- InGaZnO4 in the amorphous phase, O atom (bonded to 1 Ga and 3 Zn at 1.82 to 2.16 Å), defect-free, quenched sample 5: LAK on r²SCAN geometries (remark: such values missed their lab check; a learned potential made the glass) nuclear quadrupole coupling constant C_Q of ¹⁷O -2.19 MHz